With SCAN+rVV10, we obtain for a (001) slab of YIrGa (space group Pnma, no. 62) (7.7 Å film) an average DOS within approximately ±0.2 eV of the Fermi level of 0.842 states/eV per atom.
Calculations on the (001) surface of TaAlB (space group Cmcm) (6.2 Å film) with GGA-PBEsol yield an average DOS within approximately ±0.2 eV of the Fermi level of 0.360 states/eV per atom.
Calculations on a (101) slab of Y$_5$RhAu$_4$ (space group P4/mmm, no. 123) (10.3 Å film) with GGA-PBEsol (remark: doubtful) yield an average DOS within approximately ±0.2 eV of the Fermi level of 0.768 states/eV per atom.
With GGA-PBEsol, we obtain for a (110) slab of In$_6$P$_2$As$_3$Sb (space group P2/m, no. 10) (6.9 Å film) an average DOS within approximately ±0.2 eV of the Fermi level of 0.337 states/eV per atom.
Calculations on the (110) surface of B2 RhGa (space group Pm-3m) (4.2 Å film) with GAM yield an average DOS within approximately ±0.2 eV of the Fermi level of 0.670 states/eV per atom.
Calculations on a (100) slab of ordered Sr$_{0.5}$Ca$_{0.5}$Si$_2$ (space group I$\bar{4}$m2, no. 119) (4.3 Å film) with r2SCAN+SOC yield an average DOS within approximately ±0.2 eV of the Fermi level of 0.573 states/eV per atom.
Calculations on Rh$_5$Pt$_4$ (space group I4/mmm, no. 139) with GGA-PBEsol yield an average DOS within approximately ±0.2 eV of the Fermi level of 1.704 states/eV per atom.
Calculations on a (010) slab of V$_2$Ti$_2$O$_7$ (space group C2/m, no. 12) (8.6 Å film) with r2SCAN+D3(BJ)-ATM yield an average DOS within approximately ±0.2 eV of the Fermi level of 0.388 states/eV per atom, a spin polarization around the Fermi energy of 100 % and a max. atomic spin moment m$_s$ of 1.805 μB.